First-principles data

formula, case, theory, remark, result
amorphous oxide with a metal composition of In:Ga:Zn = 1:4:1, "Ga atom (bonded to 4 O; 4.00 Å from the defect) at an O vacancy holding one H (charge +1; as H on metal; the missing O was bonded to 1 In, 1 Ga and 2 Zn; nearest metals Zn at 1.9 Å, Zn at 1.9 Å, In at 2.2 Å, Ga at 2.5 Å and Ga at 3.6 Å)", DFT-r2SCAN, "not checked against measurements; a learned potential made the glass; without the cell's charged background, about 0.2 eV higher per unit of positive charge; with the core hole its sign may differ", initial-state Ga 1s binding-energy shift (relative to its element's mean in the defect-free film) 0.55 eV; initial-state Ga 1s binding-energy shift (relative to the same atom without the defect) 0.40 eV
amorphous In-Ga mixed oxide with a molar In-to-Ga ratio of 1:5, "Ga atom (neighbours O at 1.79, 1.88, 1.89 and 2.00 Å; nearest metal Ga at 3.01 Å), quenched sample no. 4, free of defects", DFT-r2SCAN, not checked against measurements; a learned potential made the glass, initial-state Ga 1s binding-energy shift (relative to its element's mean in the defect-free film) 0.04 eV